Computed values

CrFeKF$_6$ [Imma] by PBE+U → formation energy -2.94 eV/atom
Li2AuP [P63/mmc], +2.4% biaxial strain in the (0001) plane by DFT (r2SCAN) → lowest q = 0 optical phonon frequency ν$_{opt}$ (minus sign if imaginary) 36.41 cm⁻¹